Calculated properties

* tetragonal Br4FeLiRb [I-4, tetragonal]: r2SCAN+U+rVV10 formation energy per atom -1.4 eV atom⁻¹
* rhombohedral AgCuO8S2 [R-3, rhombohedral]: r2SCAN+U silver 4d occupation number per atom 9.9, mean energy of the filled silver 4d states measured from the valence band edge -0.90 eV, copper 3d occupation number per atom 9.0, mean energy of the filled copper 3d states measured from the valence band edge -4.89 eV, sulfur 3p occupation number per atom 1.2, mean energy of the filled sulfur 3p states measured from the valence band edge -6.55 eV